Computed values

Formula  Symmetry  Case  Method  Remark  Result
FeCo  No. 187  (11-20) face, 8.5 Å thin film  DFT (PBEsol)  doubtful  mean nearest-neighbor separation 2.326 Å; vertical distance between the film's topmost and bottommost nuclei 7.105 Å; closest atom–atom distance 2.279 Å
Ag5Cl3Br2  Immm  (100) surface, 3.9 Å film  DFT (PBEsol)  -  E<sub>vac</sub> − E<sub>VBM</sub> 6.27 eV